DFT results

[PBEsol+DMFT] LiBa5Nb4O15 [R-3m, rhombohedral]: maximum long-time d-shell magnetic moment in the paramagnetic phase = 0.215 μB, highest instantaneous on-site magnetic moment of the d electrons = 1.414 μB
[BLYP] AuGeAs2 [I-42d, tetragonal], neutral V_Au, 32-atom cell, from the pure elements (remark: doubtful: it includes the strain energy of another functional's geometry): formation energy = -0.27 eV
[r²SCAN+rVV10] La2NiSn4 [Amm2, orthorhombic], (110) facet, 4.8 Å film: electronic DOS in a window of about ±0.2 eV centered on the Fermi energy = 0.590 states/eV per atom
[HSE06] Fe3IrSi4 [R3, rhombohedral], neutral V_Si (next to 5 Fe, 2 Ir and 6 Si), 32-atom cell, from the pure elements (remark: doubtful: it includes the strain energy of another functional's geometry): formation energy = 1.00 eV
[PET-OMat-S (machine-learned potential)] Sc2V2As3PO16 [Cm, monoclinic]: transverse acoustic velocity v_T in polycrystalline form = 3.615 km s⁻¹, θ_D^el = 514.9 K
[r2SCAN] Co2Al3 [I4/mmm, tetragonal], Mn_Co, 1 in 10: length of lattice vector a = 2.948 Å, lattice parameter c = 14.28 Å, average distance from the dopant site to its 8 nearest neighbors = 2.566 Å, ΔV_atom/V_atom = 1.932 %
[MACE-MPA-0 (machine-learned potential)] Zr2TiGeO8 [P2, monoclinic], Pd_Ge, 1 in 4: substitution energy = 4.53 eV
[SCAN] SnGeO4 [Pmmm, orthorhombic], (100) facet, 7.6 Å film: calculated band gap E_g = 0.84 eV
[PBEsol+DMFT] MgCrFe2B4 [Pmmm], C substituting for B (3-fold site), 1 in 16: maximum long-time d-shell magnetic moment in the paramagnetic phase = 0.857 μB, highest instantaneous on-site magnetic moment of the d electrons = 1.961 μB
[r2SCAN] MgSc5N6 [C2/m], (010) surface, 14.2 Å film: electronic DOS in a window of about ±0.2 eV centered on the Fermi energy = 0.332 states/eV per atom
[PBEsol] BeNaAgSiSe4 [I-4, tetragonal]: average electronic part of the relative permittivity = 6.941, orientationally averaged refractive index in the long-wavelength limit = 2.635
[PET-OMat-S+D3(BJ) (machine-learned potential)] SrBi2O4 [C2/m], Lu substituting for Sr, 1 in 4: substitution energy = -1.94 eV
[r2SCAN] Nb2Rh3Ni3 [Pmmm], neutral O interstitial, 32-atom cell: greatest distance moved by any host atom = 0.113 Å
[HSEsol] Mg2Cr2O7 [C2/m], (110) surface, 9.9 Å film: calculated band gap E_g = 1.78 eV
[r2SCAN] CdZn3O4 [P21, monoclinic], F_O (site 1 of 4), 1 in 16: substitution energy = -0.48 eV
[r2SCAN] Cs3Rb2AuBi2 [R-3m, rhombohedral], (10-10) facet, 5.5 Å film: EA = 1.67 eV